Simulation summary

crystal  symmetry  system  functional  remark  result
pristine (-111) facet of m-ZrO2  -  surface O atom (bonded to 3 Zr, and to Zr of the adsorbate; 0.4 Å below the adsorbate-free surface's top heavy atom) beside intact adsorbed Zr(NEtMe)4, coverage 0.75 per nm²  PBEsol ΔSCF on r²SCAN+rVV10 geometries  its lab check passed, but had no case like this  core-level O 1s binding energy (from the vacuum level of the adsorbate-free surface, calibrated to one measured line) 535.08 eV; core-level O 1s binding-energy shift (relative to the substrate's own line) -0.26 eV
Ir(CH2CHCHCH2)Cp/O2 thermal ALD process for Ir on Ir(211)  -  doses: 10 Pa for 2 s then 100 Pa for 10 s, with 5 s purges  a mean-field microkinetic model on r²SCAN+rVV10//rev-vdW-DF2 (worse than guessing on published processes)  this model missed its lab check; every site acts as a step edge in the model; the precursor already loosens a ligand as it lands; the model has no sink for the precursor's carbon, so any that stays limits growth; crowding rests on a rough rule; no growth of Ir, with solid IrO2 favoured; that may be false, as this functional puts deposition too far uphill  net Ir growth per cycle (300 °C) 0.00 atoms/nm²
bare Cu(111)  -  intact adsorbed PO(OMe)3, coverage 1.14 per nm²  r²SCAN on r²SCAN+rVV10 geometries  -  work function with the adsorbate 3.46 eV
W/o-Hf0.5Zr0.5O2/W stack in short circuit ((001)-oriented Pca2_1 film, (110)-oriented metal)  -  8 cation planes thick, ordered alloy, bcc W strained to fit the film, abrupt single-domain model, polarization counted from cubic fluorite, with V in place of all the outermost cations and 1/2 O added for each outermost cation at its top interface, polarized toward the top interface  r²SCAN+rVV10  not checked against measurements; sensitive to spin  shift of the top interface's electron barrier from the stoichiometric interface's 0.50 eV
atomic Si adsorbed on Si-terminated IrSi(011) (axes b < a < c) precovered with 7.6 Si per nm²  -  1.57 nm² cell  RPBE//rev-vdW-DF2  the same calculation in rev-vdW-DF2 missed its lab check on clean surfaces  formation energy (against SiH4(g) and H2(g)) -0.20 eV; change in adsorption energy from the clean surface (positive if weaker) 0.31 eV
Ta2Si  I4/mcm  free-standing 0.64 nm diameter [001] nanowire, 10 atoms per repeat, as Ta6Si4  PBEsol on rescaled r²SCAN geometries  this method missed its lab check on elements' work functions; counted from a Fermi level inside its gap  work function 3.91 eV
quartz (SiO2)  No. 154  complex of O-site S and the Li interstitial, net spin 1 μB at charge 0 and 0 μB at charge -1  HSE06  one charge is never the lowest (negative U)  mass-weighted displacement ΔQ between the charge states (0/-1) 5.55 amu^½ Å; largest displacement of an atom between the charge states (0/-1) 0.45 Å
bixbyite In2O3  No. 206  complex of O-site C and In-site Ge, in its lowest form at each charge  DD-r²SCAN  not checked against measurements  relaxation volume (charge +3, Fermi level at the valence band top) 9.4 Å³; relaxation volume (charge +3, Fermi level at the conduction band bottom) 26.5 Å³; slope of the formation energy with tensile biaxial strain in the (001) plane (charge +3, Fermi level at the valence band top, minimum over orientations) -131 meV/%; slope of the formation energy with tensile biaxial strain in the (001) plane (charge +3, Fermi level at the valence band top, maximum over orientations) -65 meV/%; slope of the formation energy with tensile strain under uniaxial stress along [110] (charge +3, Fermi level at the valence band top, minimum over orientations) -138 meV/%; slope of the formation energy with tensile strain under uniaxial stress along [110] (charge +3, Fermi level at the valence band top, maximum over orientations) 94 meV/%
a-InZnO (In:Zn = 1:2)  -  O atom (bonded to 1 In and 3 Zn; 2.70 Å from the defect) at an O vacancy holding one H (charge -1; as H on metal; the missing O was bonded to 2 In and 2 Zn; nearest metals Zn at 1.9 Å, In at 2.1 Å, In at 2.3 Å, Zn at 2.7 Å and Zn at 3.2 Å)  r²SCAN  such values missed their lab check; a learned potential made the glass; it may ionize in a larger cell; metals trap two of the electrons, and in HSE06 such forms are almost never as stable as charge +1  quadrupole coupling C_Q of ¹⁷O -1.40 MHz; field-gradient asymmetry η 0.59
gaseous Rh(NH3)  -  name: amminerhodium  G0W0@ωB97X-D3(BJ)//ωB97X-D3(BJ)  not checked against measurements  binding energy of occupied level 7 (counted from the highest, with levels of like energy grouped) 12.9 eV; binding energy of occupied level 8 (counted from the highest, with levels of like energy grouped) 17.7 eV; binding energy of occupied level 9 (counted from the highest, with levels of like energy grouped) 28.7 eV
zircon-type HfSiO4  -  Hf-site vanadium, charge 0, spin 1/2, about D2d symmetry, nucleus: Si with 4 O at 1.63 Å, 3.55 Å from the atom with the most spin, mean of 4 alike  PBEsol on HSE06 geometries  -  net spin on the atom (in its Voronoi cell) 0.002 electrons
the reaction Si3H8* → SiH3SiHSiH3* + H* on Ru/Si-terminated CsCl-type RuSi(110) precovered with 6.2 CO per nm²  -  0.97 nm² cell  r²SCAN+rVV10//rev-vdW-DF2  not checked against measurements; it may split as it lands; an adsorbed state may be short-lived  reaction energy (each species adsorbed separately) -0.23 eV
hydroxylated wurtzite ZnO(0001), with 5.6 bridging OH per nm²  -  Cl atom (bonded to 2 Zn of the surface) of reacted TaCl5 (split into Cl4Ta (on O and Zn) and Cl (on Zn)), coverage 0.92 per nm²  HSE06 ΔSCF on r²SCAN+rVV10 geometries  not checked against measurements; the slab has an unscreened polarization field; other products may be lower  core-level Cl 2p3/2 binding-energy shift (relative to Cl bonded to Ta in gaseous TaCl5, a mean over 5 such atoms) -4.60 eV
beta-Si3N4  -  complex of Si-site B and N-site O, on the N site with 3 Si neighbours at a mean 1.73 Å, net spin 0 μB at charge 0 and 1 μB at charge -1  r²SCAN  one charge is never the lowest (negative U); this method missed its lab check  transition level above valence band (0/-1) 4.88 eV; transition level below conduction band (0/-1) 0.11 eV
Rh(cyclo[C(CHCH3)CHCHCHCH])(cod) adsorbed on Rh(211)  -  cod: 1,5-cyclooctadiene  rev-vdW-DF2  this method missed its lab check; a bond is so stretched that an adsorbate may be little more than its pieces; an adsorbate's ring lies on the surface, and has nearly left its metal; some starts fell apart, so it may be short-lived  formation energy (against Rh(s), CH4(g) and H2(g)) 11.18 eV
polar o-Hf0.5Zr0.5O2 co-doped on the cation sublattice with Mg (6.25%) and Nb (12.5%)  -  stress-free, one quasi-random Hf13Zr13Nb4Mg2O64 cell  r²SCAN+rVV10  -  effective coordination number of Nb 6.4; mean bond length of Nb 2.038 Å; effective coordination number of Hf 6.7; mean bond length of Hf 2.127 Å; effective coordination number of Zr 6.6; mean bond length of Zr 2.137 Å
clean Mo(110) surface  -  C atom (bonded to 3 H and Al) of intact adsorbed AlHMe2, coverage 0.89 per nm²  RPBE ΔSCF on r²SCAN+rVV10 geometries  its lab check passed, but had no case like this; partly dissociated, with a bond stretched by over 18%; at best metastable, as a reacted form is lower  core-level C 1s binding energy (from the Fermi level, calibrated to one measured line) 283.56 eV
wurtzite AlN  P63mc  S on N's site next to a vacancy of Al, in its lowest form at each charge  DD-r²SCAN  not checked against measurements  relaxation volume (charge -1, Fermi level at the valence band top) 11.1 Å³; relaxation volume (charge -1, Fermi level at the conduction band bottom) 4.1 Å³; slope of the formation energy with tensile biaxial strain in the (001) plane (charge -1, Fermi level at the valence band top) -322 meV/%; slope of the formation energy with tensile strain under uniaxial stress along [100] (charge -1, Fermi level at the valence band top, minimum over orientations) -130 meV/%; slope of the formation energy with tensile strain under uniaxial stress along [100] (charge -1, Fermi level at the valence band top, maximum over orientations) -86 meV/%
hydroxylated α-Al2O3(0001), with 15.3 bridging OH per nm²  -  reaction O-H* + Al(acac)3 → O-Al(acac)2* + Hacac (first ligand exchange), 1.37 nm² cell  r²SCAN+rVV10  -  highest occupied level of the slab (before the step, relative to vacuum) -5.57 eV; lowest unoccupied level of the slab (before the step, relative to vacuum) -0.60 eV
wurtzite-structure GaN containing 12.5 at.% zinc and 4.17 at.% tungsten relative to total cations  -  stress-free, one quasi-random Ga40Zn6W2N48 cell, uniform polarization reversal through the layered hexagonal structure  r²SCAN+rVV10  -  volume per cation site (at the transition state) 22.52 Å³; c/a ratio (at the transition state) 1.426; calculated band gap (at the transition state) 1.30 eV
β-Ga2O3  -  complex of Ga-site Li and Ga-site Sn, charge +1, spin 1, on the Ga site with 4 O at a mean 1.84 Å and the Ga site with 6 O at a mean 2.00 Å, about Cs symmetry, nucleus: O with 2 Ga at 1.89 to 2.01 Å and 1 Li at 1.93 Å, with the most spin, mean of 2 alike  PBEsol on HSE06 geometries  -  isotropic ¹⁷O hyperfine coupling a -15.4 MHz; axial ¹⁷O hyperfine coupling b (A∥ = a + 2b) -47.2 MHz; quadrupole coupling eQVzz/h of ¹⁷O -7.76 MHz; net spin on the atom (in its Voronoi cell) 0.624 electrons
OH-terminated m-HfO2(-111) (terminal OH: 2.3 nm⁻², bridging OH: 2.3 nm⁻²)  -  C atom (bonded to 2 H, N and C; one of 2 alike) of intact adsorbed HNEt2, coverage 0.76 per nm²  PBEsol ΔSCF on r²SCAN+rVV10 geometries  its lab check passed, but had no case like this  core-level C 1s binding energy (from the vacuum level of the adsorbate-free surface, calibrated to one measured line) 290.70 eV
reactant complex of the gas-phase protolysis Ti(N(CH3)2)2Cl2 + N2H4 → Ti(N(CH3)2)(NH2NH)Cl2 + HN(CH3)2  -  singlet  PBE0-D3(BJ)//ωB97X-D3(BJ)  not checked against measurements  enthalpy at 298 K relative to the separated reactants -60.4 kJ/mol
amorphous InGaZnO4 quenched at 270 K/ps  -  O atom (neighbours Ga at 1.91 Å (which has 4 O), In at 2.17 Å (6 O), In at 2.20 Å (5 O), In at 2.27 Å (6 O)), defect-free, quenched sample 6, 1 eV broadening, energy scale calibrated to ZnO's measured peak  LAK with a full core hole on r²SCAN geometries  not checked against measurements; a learned potential made the glass  peak cross-section of the O K-edge absorption (1st of 4 peaks) 1.36 Mb; peak cross-section of the O K-edge absorption (2nd of 4 peaks) 0.54 Mb; peak cross-section of the O K-edge absorption (3rd of 4 peaks) 0.83 Mb; peak cross-section of the O K-edge absorption (4th of 4 peaks) 0.69 Mb